First-principles data

cobalt monoaluminide (Pm-3m, No. 221), [001] shear on (110) at fixed hydrostatic p = 8 GPa, other σij relaxed, σ and ε taken with respect to the unsheared state at p
functional: DFT (r2SCAN)
remark: run without spin, though a magnetic state lies lower at the highest stress
frequency of the softest non-translational phonon mode in a small supercell under 24.5% shear strain (negative values denote imaginary modes): 1.93 THz

zinc(II) sulfide (F-43m, No. 216), under [100] uniaxial tensile stress
functional: DFT (r2SCAN)
lowest phonon frequency at 30% tensile strain (small-supercell wavevectors, translational modes excluded, negative if imaginary): 1.68 THz

tin(IV) sulfide (P-3m1, No. 164), 1T, uniaxial stress, tensile along [2-1-10], other stress components fully relaxed
functional: r2SCAN+rVV10
lowest phonon frequency at 15% tensile strain (small-supercell wavevectors, translational modes excluded, negative if imaginary): 1.25 THz